## Ta2CN (Cmc21, #36), (1 1 0) surface plane, 8.2 Å thin film
PBEsol results
specific surface energy: 3.1 J/m²

## RbGeF2Cl (P21/m, #11), (0 1 0) surface plane, 15.0 Å thin film
PET-MAD-S 1.6 (machine-learned potential) results
specific surface energy: 0.2 J/m²

## AuPt2Te3 (P-3m1, #164), (0001) surface plane, 5.1 Å thin film
PET-MAD-S 1.6 (machine-learned potential) results
specific surface energy: 0.2 J/m²

## Ta2Nb (I4/mmm), (100) surface, 9.8 Å film
HSE06 results
remark: doubtful: it includes the strain energy of another functional's geometry
specific surface energy: 2.5 J/m²

## Ni2HfGe2 (I4/mmm), (100) surface, 7.6 Å film
HSE06 results
remark: doubtful: it includes the strain energy of another functional's geometry
specific surface energy: 2.0 J/m²

## WTi2 (I4/mmm, #139), (1 1 0) surface plane, 13.5 Å thin film
PBEsol results
specific surface energy: 2.3 J/m²

## Cd3Hg2Se2Te3 (Cm), (010) surface, 6.7 Å film
r2SCAN+SOC results
remark: doubtful: it includes the strain energy of another functional's geometry
specific surface energy: 0.2 J/m²

## ScBN2 (C2/m, #12), (0 0 1) surface plane, 14.6 Å thin film
rev-vdW-DF2 results
remark: doubtful: it includes the strain energy of another functional's geometry
specific surface energy: 0.8 J/m²

## InFeTi2 (P4/mmm, #123), (1 1 0) surface plane, 4.1 Å thin film
r²SCAN results
specific surface energy: 1.6 J/m²

## AuFrSe (Cmcm, #63), (1 0 0) surface plane, 14.6 Å thin film
PBEsol results
specific surface energy: 0.1 J/m²

## TiCsSeS2 (P-1, #2), (1 0 0) surface plane, 5.4 Å thin film
GAM results
remark: doubtful: it includes the strain energy of another functional's geometry
specific surface energy: 0.2 J/m²

## Co2La2Mg (Immm, #71), (0 1 0) surface plane, 5.7 Å thin film
PBEsol results
specific surface energy: 0.9 J/m²

## Ga3PtSr (Cmcm, #63), (1 0 0) surface plane, 9.4 Å thin film
HSEsol results
remark: doubtful: it includes the strain energy of another functional's geometry
specific surface energy: 1.3 J/m²

## IrV3 (Fm-3m, #225), (1 1 0) surface plane, 8.4 Å thin film
HSE06 results
remark: doubtful: it includes the strain energy of another functional's geometry
specific surface energy: 3.2 J/m²

## HgSb2 (I41/amd, #141), (1 1 0) surface plane, 6.2 Å thin film
r²SCAN results
specific surface energy: 0.5 J/m²

## YbCsI3 (Pnma, #62), (0 0 1) surface plane, 4.2 Å thin film
PET-OMat-S+D3(BJ) (machine-learned potential) results
specific surface energy: 0.3 J/m²